Within PBEsol, Si: silicon with 1 C and 2 In added, and 2 Si removed, structure 07985b is found to have an energy change from the start of -0.24 eV.